First-principles data

NaCdGaF₆ (sodium cadmium gallium fluoride) in No. 163 | HSE06 hybrid DFT | theoretical band gap 6.7 eV